DFT results

Q: What does HSE06 give for BeZnHg3Te5 [Pm] (-3% biaxial strain in the (001) plane, other dimensions held)?
A: The calculated band gap is 0.89 eV.

Task: estimate the DSH result for monoclinic benzene (C6H6) (at 3 GPa).
Answer: calculated band gap 6.38 eV

Task: estimate the HSE06 result for Fe6 O1 [#162].
Answer: calculated band gap 0.00 eV

Task: estimate the PBEsol result for Al5 Fe1 Pd1 Sr1 [#44].
Answer: calculated band gap 0.00 eV

Q: What does HISS+SOC give for ordered TiV2Mo0.5W0.5Ge2 [#8]?
A: The calculated band gap is 0.00 eV.

Task: estimate the HSE06 result for Al1 In1 Te4 Zn1 [#82].
Answer: calculated band gap 1.90 eV

Q: What does GW (G0W0 from HSE06) give for ferrocene (C10H10Fe) [#14]?
A: The calculated band gap is 5.46 eV.

Q: What does HSE06 give for In1 La1 Na2 Se4 [#10] (on the lattice of Na2LaBiSe4)?
A: The calculated band gap is 1.25 eV.

Q: What does HSE06+D3(BJ) give for O5 Sc2 Se1 [#39]?
A: The calculated band gap is 5.06 eV.

Q: What does LDA give for ZrTiPt2Si2 [R3m]?
A: The calculated band gap is 1.11 eV.

Task: estimate the r²SCAN result for Al6 Co1 Fe1 Mo4 [#38].
Answer: calculated band gap 0.00 eV

Task: estimate the rSCAN result for Bi2 C1 N2 O2 [#164] (-2.4% biaxial strain in the (10-10) plane).
Answer: calculated band gap 2.17 eV

Q: What does r²SCAN give for HfPd2Se6 [C2/m] (+2% biaxial strain in the (010) plane)?
A: The calculated band gap is 0.23 eV.

Task: estimate the r²SCAN result for Pb2CoPO6 [Fm-3m] (remark: doubtful: the run may have ended in a false, metastable or unconverged electronic or spin state).
Answer: calculated band gap 0.00 eV

Task: estimate the mBJ result for As1 Ba1 Hf1 O8 P1 [#8] (+0.8% biaxial strain in the (100) plane).
Answer: calculated band gap 6.33 eV

Task: estimate the HSE06+D3 result for XeF2 [I4/mmm] (+1.5% uniaxial strain along [001]).
Answer: calculated band gap 4.79 eV